non-crystalline (Ga0.5In0.5)2O3 by r²SCAN with HSE06's shift (remark: a learned potential made the glass) → refractive index at 633 nm 2.009
non-crystalline lanthanum yttrium oxide (Y/(La+Y) = 0.28) by r2SCAN (remark: a learned potential made the glass) → low-frequency dielectric constant 24.1
amorphous Ga14Te67Se19 by r²SCAN with HSE06's shift (remark: a learned potential made the glass) → refractive index at 1550 nm 4.143
non-crystalline Ga–Ge–Se (14 at.% Ga, 29 at.% Ge and 57 at.% Se) by r²SCAN with HSE06's shift (remark: a learned potential made the glass; this method failed a lab check: Tauc gap, between like materials) → calculated Tauc gap energy E_T 1.39 eV
amorphous Fe80B12Hf8 by r2SCAN (remark: a learned potential made the glass) → mass density ρ_m 8.411 g cm⁻³, mean coordination number ⟨r⟩ 12.2, avg. bond length 2.559 Å, per-atom formation energy 0.0458 eV per atom
non-crystalline tin aluminum tungsten oxide (Al/(Sn+Al+W) = 0.16, W/(Sn+Al+W) = 0.05) by r²SCAN with HSE06's shift (remark: a learned potential made the glass) → calculated Tauc gap energy E_T 2.87 eV, refractive index at 633 nm 2.023
non-crystalline Ge–As–Se (28 at.% Ge, 23 at.% As and 49 at.% Se) by r²SCAN with HSE06's shift (remark: a learned potential made the glass; this method failed a lab check: Tauc gap, between like materials) → calculated Tauc gap energy E_T 1.41 eV
amorphous Zr47La28Al25 oxynitride with 35% N by r²SCAN+rVV10 (remark: a learned potential made the glass) → mass density ρ_m 5.257 g cm⁻³, modulus of elasticity in tension 113 GPa, cation coordination number (mean) 5.58, avg. bond length 2.204 Å, per-atom formation energy -2.84 eV per atom
non-crystalline Ge–As–Se (24 at.% Ge, 8 at.% As and 68 at.% Se) by r2SCAN (remark: a learned potential made the glass) → low-frequency dielectric constant 7.77
amorphous Zr73Al27 oxide by r²SCAN+rVV10 (remark: a learned potential made the glass) → mass density ρ_m 4.969 g cm⁻³, modulus of elasticity in tension 140 GPa, cation coordination number (mean) 5.95, avg. bond length 2.062 Å, per-atom formation energy -3.54 eV per atom
non-crystalline ZnGaOx (Zn:Ga = 71:29) by r²SCAN+rVV10 (remark: a learned potential made the glass) → mass density ρ_m 5.377 g cm⁻³, modulus of elasticity in tension 89.8 GPa, cation coordination number (mean) 4.18, avg. bond length 1.952 Å, per-atom formation energy -1.69 eV per atom
non-crystalline As–Se (48 at.% As and 52 at.% Se) by HSE06 (remark: a learned potential made the glass) → calculated bandgap without tail states 2.07 eV
amorphous Ge37Se37Te26 by r²SCAN with HSE06's shift (remark: a learned potential made the glass; this method failed a lab check: Tauc gap, between like materials) → calculated Tauc gap energy E_T 0.785 eV
non-crystalline titanium lead oxide (Pb/(Ti+Pb) = 0.17) by r2SCAN (remark: a learned potential made the glass) → low-frequency dielectric constant 29.7
non-crystalline HfZnOx (Hf:Zn = 63:37) by r2SCAN (remark: a learned potential made the glass) → low-frequency dielectric constant 17.4
non-crystalline Ga–Ge–Te (8 at.% Ga, 25 at.% Ge and 67 at.% Te) by r²SCAN+rVV10 (remark: a learned potential made the glass) → mass density ρ_m 5.386 g cm⁻³, modulus of elasticity in tension 23.3 GPa, mean coordination number ⟨r⟩ 2.77, avg. bond length 2.683 Å, per-atom formation energy -0.0112 eV per atom
non-crystalline Ge–As–Te–S (41 at.% Ge, 13 at.% As, 25 at.% Te and 21 at.% S) by r2SCAN (remark: a learned potential made the glass) → low-frequency dielectric constant 21.5
non-crystalline Si-Y-Al-O-N (cation ratio Si:Y:Al = 77:14:9, N/(N+O) = 0.36) by a learned potential → ρ_mass 3.037 g cm⁻³, number density n 77.99 atoms/nm³, mean coordination number (CN) of cations 4.338
non-crystalline Zr-Hf-Si-O-N (cation ratio Zr:Hf:Si = 53:32:15, N/(N+O) = 0.38) by r²SCAN with HSE06's shift (remark: a learned potential made the glass) → calculated Tauc gap energy E_T 3.52 eV, refractive index at 633 nm 2.372
non-crystalline Si-Mg-Ba-O-N (cation ratio Si:Mg:Ba = 55:40:5, N/(N+O) = 0.42) by r²SCAN+rVV10 (remark: a learned potential made the glass) → mass density ρ_m 3.089 g cm⁻³, modulus of elasticity in tension 129 GPa, cation coordination number (mean) 4.46, avg. bond length 1.958 Å, per-atom formation energy -2.19 eV per atom
non-crystalline SnSiWOx (Sn:Si:W = 57:29:14) by r²SCAN+rVV10 (remark: a learned potential made the glass) → mass density ρ_m 5.111 g cm⁻³, modulus of elasticity in tension 81.3 GPa, cation coordination number (mean) 5.03, avg. bond length 1.924 Å, per-atom formation energy -2.11 eV per atom
non-crystalline AlSiLaOx (Al:Si:La = 42:32:26) by r²SCAN with HSE06's shift (remark: a learned potential made the glass) → refractive index at 633 nm 1.733
non-crystalline Si-Al-Ca-O-N (cation ratio Si:Al:Ca = 51:38:11, N/(N+O) = 0.41) by r²SCAN with HSE06's shift (remark: a learned potential made the glass) → calculated Tauc gap energy E_T 5.27 eV, refractive index at 633 nm 1.793
non-crystalline YSiOx (Y:Si = 56:44) by r²SCAN with HSE06's shift (remark: a learned potential made the glass) → calculated Tauc gap energy E_T 6.24 eV, refractive index at 633 nm 1.794